Computed values

alpha-SrSiO3 (C2/c)
functional: r²SCAN
shortest distance from Si to its first shell of neighbours: 1.591 Å
longest distance from Si to its first shell of neighbours: 1.672 Å